Computed values

rev-vdW-DF2 run on SiMe3F adsorbed on bare TiN(100), molecular adsorbate, areal density 0.86 nm⁻² finished: shortest F(adsorbate)-Ti(surface) bond length = 2.32 Å
rev-vdW-DF2 run on CHF3 on clean Ti(0001), molecular adsorbate, areal density 0.84 nm⁻² (remark: the program warned about an electronic state) finished: shortest F(adsorbate)-Ti(surface) bond length = 2.25 Å